compound, space group, system, method, result
kotulskite (palladium monotelluride), P63/mmc, "point defect Se(Te), 1 in 16", HSE06, density of states within about 0.4 eV of the Fermi level 0.405 states/eV per atom
tetragonal magnesium tin selenide Mg3SnSe4, I-42m, -, PBEsol, computed band gap 1.00 eV